{"formula": "tetragonal Nb3Ti", "sg": "P4/mmm", "xc": "rVV10", "density of states within about 0.4 eV of the Fermi level [states/eV per atom]": 1.575}
{"formula": "tetragonal NiRuGe4", "sg": "I4/mcm", "xc": "HSE", "density of states within about 0.4 eV of the Fermi level [states/eV per atom]": 0.302}
{"formula": "tetragonal Bi2CoTi4", "sg": "I4/mcm", "xc": "vdW-DF3-opt1", "density of states within about 0.4 eV of the Fermi level [states/eV per atom]": 0.971}
{"formula": "trigonal Pd2TeSe6", "sg": "P-31m", "xc": "r2SCAN+SOC", "density of states within about 0.4 eV of the Fermi level [states/eV per atom]": 0.469}